DFT-r2SCAN gives an O atom (bonded to 1 In, 1 Ga and 1 Zn; to 2 In, 1 Ga and 1 Zn without the defect; 3.60 Å from the defect) at an O vacancy holding two H (charge +2; as one H on metal and a hydroxyl; the missing O was bonded to 2 In, 1 Ga and 1 Zn; nearest metals Ga at 1.9 Å, Zn at 2.1 Å, In at 2.3 Å, In at 2.5 Å and Zn at 3.3 Å) in melt-quenched amorphous InGaZnO4 (quench rate 3 K/ps) (remark: not checked against measurements; a learned potential made the glass; without the cell's charged background, about 0.2 eV higher per unit of positive charge; with the core hole its sign may differ) an initial-state O 1s binding-energy shift (relative to its element's mean in the defect-free film) of 0.26 eV and an initial-state O 1s binding-energy shift (relative to the same atom without the defect) of 0.06 eV.